DFT results

Within OFR2, W3ReMn8 (space group P3m1) is found to have a density of states within about 0.4 eV of the Fermi level of 1.139 states/eV per atom.

CrPd<sub>4</sub>Au<sub>3</sub> (space group I4/mmm, No. 139) (spin-paired calculation) was studied in WC, where its density of states within about 0.4 eV of the Fermi level equals 1.158 states/eV per atom.

Within MVS, BaAlAsPO<sub>8</sub> (space group P3m1, No. 156) is found to have a density of states within about 0.4 eV of the Fermi level of 0.525 states/eV per atom.

NbWSe2Te2 (space group P3m1) (+1% biaxial strain in the (0001) plane, other dimensions held) was studied in r2SCAN+rVV10 (remark: doubtful: the average over energy may be far from the value at the Fermi level itself, and can even change the other way), where its density of states within about 0.4 eV of the Fermi level equals 0.432 states/eV per atom.

Within DFT (r2SCAN), HfZrTiNi<sub>4</sub>As<sub>3</sub>P (space group Pm, No. 6) (-1% biaxial strain parallel to (001)) (remark: doubtful: the average over energy may be far from the value at the Fermi level itself, and can even change the other way) is found to have a density of states within about 0.4 eV of the Fermi level of 0.366 states/eV per atom.

Ge<sub>6</sub>Si<sub>5</sub>C<sub>3</sub> (space group Cm, No. 8) (P = 4 GPa) was studied in GFN1-xTB (tight binding), where its density of states within about 0.4 eV of the Fermi level equals 0.091 states/eV per atom.

ordered Al<sub>3</sub>Te<sub>3.5</sub>Se<sub>0.5</sub> (space group Pm, No. 6) (P = 2 GPa) was studied in rev-vdW-DF2, where its density of states within about 0.4 eV of the Fermi level equals 0.207 states/eV per atom.

Within PBEsol+SOC, Mg2In3MnS8 (space group R-3m) is found to have a density of states within about 0.4 eV of the Fermi level of 0.151 states/eV per atom, a largest spin moment on one atom of 3.741 μB and a largest orbital moment on one atom, in size of 0.000 μB.

Sr3RuFe2Se9 (space group P-3m1) was studied in DFT (PBEsol) (remark: doubtful), where its density of states within about 0.4 eV of the Fermi level equals 0.958 states/eV per atom, its spin polarisation near the Fermi level equals -13.20 % and its largest spin moment on one atom equals 2.455 μB.

HfCuPb (space group Pnma, No. 62) was studied in rSCAN, where its density of states within about 0.4 eV of the Fermi level equals 0.498 states/eV per atom.

AlIn<sub>2</sub>Sb<sub>3</sub> (space group Imm2, No. 44) (ε_[100] = +2%, uniaxial) was studied in DFT (PBEsol), where its density of states within about 0.4 eV of the Fermi level equals 0.349 states/eV per atom, its energy relative to the unstrained cell equals 4.457 meV/atom and its uniaxial stress, positive in tension equals 2.736 GPa.

Within DFT (PBEsol), HfZr<sub>6</sub>In (space group Amm2, No. 38) (remark: doubtful: it relaxed to a cell whose proportions differ from the given one's by over 8%) is found to have a density of states within about 0.4 eV of the Fermi level of 1.217 states/eV per atom and an energy relative to the P4/mmm order of 6.504 meV/atom.